Calculated properties

amorphous In-Ga-Zn-O (In:Ga:Zn = 1:2:1), O atom (bonded to 2 Ga and 2 Zn; 3.50 Å from the defect) at interstitial H (charge +1; as a hydroxyl; nearest metals Ga at 2.4 Å, Ga at 2.4 Å, Zn at 2.4 Å, Ga at 2.7 Å and Zn at 2.8 Å)
functional: LAK on r2SCAN geometries
remark: such values missed their lab check; a learned potential made the glass; the sign means little, as η is near 1
¹⁷O quadrupole coupling C_Q (eQV_zz/h): -2.17 MHz

amorphous In-Ga-Zn-O (In:Ga:Zn = 5:1:3), O atom (bonded to 3 In and 1 Ga; to 2 In and 1 Ga without the defect; 2.68 Å from the defect) at an O vacancy (charge 0; the missing O was bonded to 2 In and 1 Zn; nearest metals In at 1.4 Å, In at 2.1 Å, Zn at 2.2 Å, In at 3.2 Å and Zn at 3.3 Å)
functional: DFT (r2SCAN)
remark: such values missed their lab check; a learned potential made the glass
¹⁷O quadrupole coupling C_Q (eQV_zz/h): -3.33 MHz
quadrupole asymmetry parameter η: 0.69

a-InGaZnO4 at a low density of 4.75 g/cm³, O atom (bonded to 1 In and 2 Ga; 2.76 Å from the defect) at an O vacancy holding one H (charge -1; as H on metal; the missing O was bonded to 1 Ga and 3 Zn; nearest metals Ga at 1.7 Å, Zn at 1.8 Å, Zn at 2.1 Å, Ga at 3.7 Å and In at 3.7 Å)
functional: HSE06 on r2SCAN geometries
remark: such values missed their lab check; a learned potential made the glass; it may ionize in a larger cell; metals trap two of the electrons, and in HSE06 such forms are almost never as stable as charge +1
¹⁷O quadrupole coupling C_Q (eQV_zz/h): 4.74 MHz

amorphous In-Ga-Zn oxide (In:Ga:Zn = 10:1:1), O atom (bonded to 3 In at 2.04 to 2.15 Å), defect-free, quenched sample 1
functional: LAK on r2SCAN geometries
remark: such values missed their lab check; a learned potential made the glass
¹⁷O quadrupole coupling C_Q (eQV_zz/h): 4.17 MHz

a-InGaO (In:Ga = 1:1), O atom (bonded to 3 In and 1 Ga at 1.91 to 2.34 Å), defect-free, melt-quenched sample 3
functional: DFT (r2SCAN)
remark: such values missed their lab check; a learned potential made the glass
¹⁷O quadrupole coupling C_Q (eQV_zz/h): -2.00 MHz
quadrupole asymmetry parameter η: 0.31

amorphous In-Zn oxide (In:Zn = 1:3), O atom (bonded to 4 Zn; 3.50 Å from the defect) at an O vacancy (charge 0; the missing O was bonded to 1 In and 3 Zn; nearest metals Zn at 1.6 Å, Zn at 1.8 Å, In at 1.9 Å, Zn at 3.1 Å and Zn at 3.2 Å)
functional: DFT (r2SCAN)
remark: such values missed their lab check; a learned potential made the glass; it may ionize in a larger cell; the sign means little, as η is near 1
¹⁷O quadrupole coupling C_Q (eQV_zz/h): 1.89 MHz
quadrupole asymmetry parameter η: 0.99

amorphous In-Ga-Zn-O (In:Ga:Zn = 2:1:2), O atom (bonded to 1 In and 3 Zn; 4.00 Å from the defect) at interstitial H (charge -1; as H on metal; nearest metals Zn at 1.8 Å, In at 1.9 Å, Zn at 2.4 Å, In at 3.3 Å and Zn at 3.4 Å)
functional: DFT (r2SCAN)
remark: such values missed their lab check; a learned potential made the glass; usually not the lowest form at this charge
¹⁷O quadrupole coupling C_Q (eQV_zz/h): 2.03 MHz
quadrupole asymmetry parameter η: 0.57

amorphous In-Ga oxide (In:Ga = 2:1), O atom (bonded to 2 In and 1 Ga at 1.94 to 2.16 Å), defect-free, quenched sample 1
functional: LAK on r2SCAN geometries
remark: such values missed their lab check; a learned potential made the glass
¹⁷O quadrupole coupling C_Q (eQV_zz/h): 4.17 MHz

amorphous In-Ga-Zn-O (In:Ga:Zn = 3:1:2), O atom (bonded to 2 In, 1 Ga and 1 Zn; 3.89 Å from the defect) at interstitial H (charge -1; as H on metal; nearest metals Zn at 1.6 Å, In at 2.1 Å, Zn at 2.6 Å, Zn at 2.7 Å and Zn at 3.1 Å)
functional: HSE06 on r2SCAN geometries
remark: such values missed their lab check; a learned potential made the glass; usually not the lowest form at this charge; the sign means little, as η is near 1
¹⁷O quadrupole coupling C_Q (eQV_zz/h): 2.89 MHz

a-InZnO (In:Zn = 5:1), O atom (bonded to 4 In; 2.92 Å from the defect) at interstitial H (charge -1; as H on metal; nearest metals In at 2.0 Å, In at 2.0 Å, In at 2.7 Å, In at 3.1 Å and In at 3.2 Å)
functional: DFT (r2SCAN)
remark: such values missed their lab check; a learned potential made the glass; usually not the lowest form at this charge; includes a lasting rearrangement of the glass
¹⁷O quadrupole coupling C_Q (eQV_zz/h): 2.79 MHz
quadrupole asymmetry parameter η: 0.58

a-Ga2O3, O atom (bonded to 3 Ga at 1.84 to 2.02 Å), defect-free, melt-quenched sample 3
functional: r2SCAN with semicore states
remark: such values missed their lab check; a learned potential made the glass
¹⁷O quadrupole coupling C_Q (eQV_zz/h): 4.87 MHz

amorphous In-Ga-Zn oxide (In:Ga:Zn = 2:3:1), O atom (bonded to 2 In and 1 Zn; 3.75 Å from the defect) at interstitial H (charge -1; as a hydroxyl; nearest metals Ga at 2.5 Å, In at 2.5 Å, Ga at 2.6 Å, Ga at 3.0 Å and Ga at 3.0 Å)
functional: HSE06 on r2SCAN geometries
remark: such values missed their lab check; a learned potential made the glass; it may ionize in a larger cell; metals trap two of the electrons, and in HSE06 such forms are almost never as stable as charge +1
¹⁷O quadrupole coupling C_Q (eQV_zz/h): 3.50 MHz

a-InZnO (In:Zn = 1:1), O atom (bonded to 1 In and 3 Zn; 3.58 Å from the defect) at an O vacancy (charge +2; the missing O was bonded to 2 In and 2 Zn; nearest metals Zn at 2.3 Å, In at 2.5 Å, In at 2.7 Å, Zn at 3.1 Å and Zn at 3.2 Å)
functional: HSE06 on r2SCAN geometries
remark: such values missed their lab check; a learned potential made the glass
¹⁷O quadrupole coupling C_Q (eQV_zz/h): -1.65 MHz

amorphous In-Ga-Zn-O (In:Ga:Zn = 2:1:1), O atom (bonded to 3 In and 1 Zn; to 3 In without the defect; 3.74 Å from the defect) at an O vacancy holding two H (charge 0; as two H on metals; the missing O was bonded to 1 In, 1 Ga and 2 Zn; nearest metals In at 1.9 Å, Ga at 2.0 Å, Zn at 2.1 Å, Zn at 2.2 Å and Zn at 3.6 Å)
functional: LAK on r2SCAN geometries
remark: such values missed their lab check; a learned potential made the glass
¹⁷O quadrupole coupling C_Q (eQV_zz/h): 3.78 MHz

amorphous In-Zn oxide (In:Zn = 2:1), O atom (bonded to 3 In at 2.06 to 2.15 Å), defect-free, quenched sample 1
functional: r2SCAN with semicore states
remark: such values missed their lab check; a learned potential made the glass
¹⁷O quadrupole coupling C_Q (eQV_zz/h): 4.97 MHz

amorphous In-Ga-Zn-O (In:Ga:Zn = 4:2:3), O atom (bonded to 2 In, 1 Ga and 1 Zn; 2.78 Å from the defect) at interstitial H (charge +1; as a hydroxyl; nearest metals Zn at 2.3 Å, In at 2.4 Å, Ga at 2.5 Å, Zn at 2.7 Å and In at 3.0 Å)
functional: DFT (r2SCAN)
remark: such values missed their lab check; a learned potential made the glass; includes a lasting rearrangement of the glass
¹⁷O quadrupole coupling C_Q (eQV_zz/h): -2.42 MHz
quadrupole asymmetry parameter η: 0.80